1. NiZnAl$_4$ [I4$_1$/amd, #141], (110) surface, d$_{slab}$ = 6.1 Å: r2SCAN meta-GGA work function 4.59 eV
2. Ti$_3$Fe [Cmcm, #63], neutral interstitial Fe, cell size N$_{atoms}$ = 24: r²SCAN+rVV10 density of states within about 0.4 eV of the Fermi level 1.022 states/eV per atom